First-principles data

amorphous In-Ga-Zn-O (In:Ga:Zn = 4:1:1), O atom (bonded to 2 In, 1 Ga and 1 Zn at 1.94 to 2.22 Å), pristine structure from quench run 7 | HSE06 on r²SCAN geometries (remark: such values missed their lab check; a learned potential made the glass; the sign means little, as η is near 1) | quadrupole coupling C_Q of ¹⁷O 2.98 MHz
H at an interstitial site in amorphous In-Al oxide (In:Al = 2:1 at. ratio), charge -1 (hydroxyl), O–In bond lengths 2.20, 2.20 and 2.25 Å, H to next O 1.52 Å | r²SCAN (remark: a learned potential made the glass; this method's wavenumbers just missed their lab check) | harmonic O-H stretch wavenumber 2432 cm-1 | O-H bond length 1.033 Å | Bader charge of H 0.62 e
amorphous InGaO_x (In/Ga = 2/1), In atom (bonded to 6 O; 2.50 Å from the defect) at an O vacancy holding two H (charge +2; as one H on metal and a hydroxyl; the missing O was bonded to 4 In; nearest metals In at 2.1 Å, In at 2.2 Å, In at 2.5 Å, In at 2.6 Å and Ga at 3.6 Å) | HSE06 on r²SCAN geometries (remark: such values missed their lab check, which had only other elements; a learned potential made the glass) | quadrupole coupling C_Q of ¹¹⁵In -284 MHz
monoclinic (P21/c) ZrO2 with V on 3.12% of the cation sites and N on 1.56% of the anion sites, stress-free, one quasi-random Zr31VO63N cell | r²SCAN | mean static permittivity (at fixed strain) 20.7 | lowest principal static permittivity (at fixed strain) 17.4 | middle principal static permittivity (at fixed strain) 21.8 | highest principal static permittivity (at fixed strain) 22.8
gas-phase proton-transfer reaction Si(CH₃)₃(OCH₃) + CH₃OH → Si(CH₃)₂(OCH₃)₂ + CH₄ | transition-state theory with Eckart tunneling on PW6B95-D3(BJ)//ωB97X-D3(BJ) (remark: the same calculation in ωB97M-V missed its lab check on rates) | log10 of the rate constant in cm³ molecule⁻¹ s⁻¹ (100 °C, high-pressure limit) -38.1 | log10 of the rate constant in cm³ molecule⁻¹ s⁻¹ (200 °C, high-pressure limit) -33.2 | log10 of the rate constant in cm³ molecule⁻¹ s⁻¹ (300 °C, high-pressure limit) -30.0 | log10 of the rate constant in cm³ molecule⁻¹ s⁻¹ (400 °C, high-pressure limit) -27.7
HF-mediated Ge–O cleavage of Ge(OH)₃-OSiH₃ in water (cluster model for the oxide of SiGe), 1 explicit waters beyond the reactants, c(etchant) = 1 mol/L, associative | LC-ωPBE-D3(BJ)/SMD//B3LYP-D4 (remark: this method missed its lab check) | Gibbs energy barrier at 25 °C (largest rise from the reactants or any minimum reached first) 51.4 kJ/mol | log10 of the Eyring rate per bond in s⁻¹ (25 °C, 1 mol/L of etchant) 3.8
bixbyite indium sesquioxide, complex of zirconium replacing indium and nitrogen replacing oxygen, global-minimum configuration found for each charge state | DD-r²SCAN (remark: not checked against measurements) | relaxation volume (charge 0) 1.5 Å³ | slope of the formation energy with tensile biaxial strain in the (001) plane (charge 0, minimum over orientations) -28 meV/% | slope of the formation energy with tensile biaxial strain in the (001) plane (charge 0, maximum over orientations) -9 meV/% | slope of the formation energy with tensile strain under uniaxial stress along [110] (charge 0, minimum over orientations) -18 meV/% | slope of the formation energy with tensile strain under uniaxial stress along [110] (charge 0, maximum over orientations) -1 meV/%
hydroxylated m-HfO₂(1̄11) slab with 2.3 singly coordinated and 2.3 bridge-bonded OH groups per nm² of surface, surface O atom (bonded to 3 Hf, and to Ta of the adsorbate; 1.3 Å below the adsorbate-free surface's top heavy atom) beside the adsorbed product of the step O-Ta(NtBu)(NEt2)2* + H2O → O-Ta(NtBu)(NEt2)(OH)* + HNEt2 (earlier: Ta(NtBu)(NEt2)3 binds at O-H and loses NEt2 as HNEt2), surface concentration Γ = 0.76 nm⁻² | HSE06 ΔSCF on r²SCAN+rVV10 geometries (remark: its lab check passed, but had no case like this; the product may have lower forms) | core-level O 1s binding energy (from the vacuum level of the adsorbate-free surface, calibrated to one measured line) 535.52 eV | core-level O 1s binding-energy shift (relative to the substrate's own line) 0.33 eV
amorphous InGaO_x (In/Ga = 1/2), O atom (bonded to 1 In and 2 Ga; 3.18 Å from the defect) at an O vacancy (charge 0; the missing O was bonded to 2 In and 1 Ga; nearest metals Ga at 1.4 Å, In at 2.1 Å, In at 2.5 Å, Ga at 2.9 Å and Ga at 3.3 Å) | r²SCAN (remark: not checked against measurements; a learned potential made the glass; with the core hole its sign may differ) | initial-state O 1s binding-energy shift (relative to its element's mean in the defect-free film) -0.41 eV | initial-state O 1s binding-energy shift (relative to the same atom without the defect) -0.24 eV
fluorinated monoclinic ZrO2(-111), with 18.0 F per nm², reaction Zr* + 4 F* + NH3(g) → Zr vacancy + ZrF4(NH3)(g) at a top Zr atom (originally bonded to 6 F; already out on the surface, 6.4 Å from its lattice site), in a rebuilt form of the surface, 1.33 nm² cell | ωB97M-V//r²SCAN+rVV10 (remark: not checked against measurements; the surface has many rebuilt forms, and lower ones may exist; the surface is metastable, as it has a lower form) | overall reaction energy per atom removed 1.49 eV
bare Mo(110), band of the rock of CH2 bonded to C and Ru (mixed with the rock of CH3 bonded to C; C-C stretch of CH3 bonded to C; the higher in wavenumber of 2 such; one mode per cell) at the reacting site after the step Ru(dmbd)(CO)3 → Ru(dmbd)(CO)2* + CO* (dmbd = 2,3-dimethylbutadiene), 1.1 nm² cell | rev-vdW-DF2 (remark: not checked against measurements; the product may have lower forms) | infrared intensity (per cell, field normal to the surface) 0.1 km/mol
low quartz (silicon(IV) oxide), complex of tin replacing silicon and sulfur replacing oxygen, charge +1, spin 1/2, about C1 symmetry, nucleus: O with 2 Si at 1.62 Å, 3.3 Å from the atom with the most spin | r²SCAN on HSE06 geometries (remark: in a test radical the isotropic part was over 25% off the all-electron value) | isotropic ¹⁷O hyperfine coupling a -7.38 MHz | axial ¹⁷O hyperfine coupling b (A∥ = a + 2b) -2.57 MHz
tetragonal Al₂SbAs in P4̄m2, vanadium replacing aluminum, alloy with an ordered atomic arrangement | r²SCAN+rVV10 | distance from the V atom to its nearest neighbour, As (charge 0) 2.50 Å | displacement of the V atom from the lattice site (charge 0) 0.09 Å | distance from the V atom to its nearest neighbour, As (charge -1) 2.52 Å | displacement of the V atom from the lattice site (charge -1) 0.26 Å
amorphous GaZnO_x (Ga/Zn = 2/1), O atom (bonded to 2 Ga and 1 Zn at 1.83 to 1.99 Å), pristine structure from quench run 6 | r²SCAN (remark: such values missed their lab check; a learned potential made the glass) | quadrupole coupling C_Q of ¹⁷O 5.91 MHz | field-gradient asymmetry η 0.06
MoF₆* → MoF₅* + F* on Mo₃Si(110), Si-terminated, 5.9 CH₃ nm⁻² precoverage, slab cell with a surface area of 1.35 nm² | harmonic transition-state theory on RPBE//rev-vdW-DF2 (remark: the layer rearranges into a higher form than its reference, and a lower one may exist; any barrier to entering the layer is left out; DFT didn't follow the whole path; may be too fast, as any rise to the separated fragments isn't counted) | log10 of the reaction probability per collision from the gas (300 °C, if the layer doesn't block it) -15.4
elementary step *N₂H₄ → 2 *NH₂ on Ru(0001) in the presence of 5.9 preadsorbed CH₃ species per nm², slab cell with a surface area of 1.02 nm² | harmonic transition-state theory on optB88-vdW//rev-vdW-DF2 (remark: the same calculation in rev-vdW-DF2 missed its lab check on clean surfaces' barriers; any barrier to entering the layer is left out) | log10 of the reaction probability per collision from the gas (300 °C, if the layer doesn't block it) 0.0